Calculated properties

Mo2CrN3 in Cmc21, +2.4% biaxial strain in the (001) plane by PET-OMat-S (machine-learned potential) -> strain energy 10.94 meV/atom, mean in-plane stress (negative in compression) 7.142 GPa
SnSi2O6 in C222, under biaxial strain of +4.5% in the (001) plane, other dimensions fixed by PBEsol -> strain energy 38.36 meV/atom, mean in-plane stress (negative in compression) 8.215 GPa
KCoF3 in P4/mmm, -0.8% uniaxial strain along [110] by MACE-MPA-0 (machine-learned potential) -> strain energy 0.204 meV/atom, σ_uniaxial (tensile > 0) -0.574 GPa
Hf2TiSe6, sheet, +1% uniaxial strain along a shortest lattice vector by r2SCAN -> strain energy 0.797 meV/atom, σ_2D (uniaxial, tensile positive) 0.712 N/m
Mg2Sc2AlGaO8 in Pm, +1.6% uniaxial strain along [100], other dimensions held by LDA -> strain energy 2.183 meV/atom, σ_uniaxial (tensile > 0) 4.491 GPa
Sc3Al2N5 in R-3m, biaxial ε_∥ = -1.2%, (0001) plane by PET-OMAD-S+D3(BJ) (machine-learned potential) -> strain energy 4.734 meV/atom, mean in-plane stress (negative in compression) -6.631 GPa
Ge3Si in P-6m2, +2% uniaxial strain along [0001] by GFN1-xTB (tight binding) -> strain energy 3.333 meV/atom, σ_uniaxial (tensile > 0) 2.234 GPa
wurtzite AlN in P63mc, uniaxial [11-20] strain of -2.25%, laterally clamped by PBEsol -> strain energy 6.934 meV/atom, σ_uniaxial (tensile > 0) -8.904 GPa